DFT results

## rhombohedral AlCo3Li4O8 in R-3m
PBE+U results
maximum local spin moment: 0.000 Bohr magnetons

## orthorhombic ordered Zr0.5Ti0.5Si2 in Amm2, ε_[010] = +0.5%, uniaxial
DFT (PBE) results
total DOS at the Fermi energy: 0.208 states/eV per atom
strain energy: 0.216 meV/atom
uniaxial stress (tension positive): 0.987 GPa

## GaAl3N4 in Pm, +1% biaxial strain in the (010) plane
DFT-LDA results
hole eff. mass (directional harmonic avg.): 0.692 mₑ

## tetragonal Hg3Pb2Se5 in I-4m2
PET-MAD-S 1.6 (machine-learned potential) results
V/N: 33 Å³ per atom